the study of adsorption in BEEF-vdW (on RPBE's structures) predicts that the (110) surface of Cu3PSe4 [P-43m] has a BEEF-vdW ensemble uncertainty in the H adsorption energy of 0.10 eV, a BEEF-vdW ensemble standard deviation of the CO adsorption energy of 0.14 eV and a BEEF-vdW ensemble spread of the difference between the H* and CO* binding energies of 0.18 eV.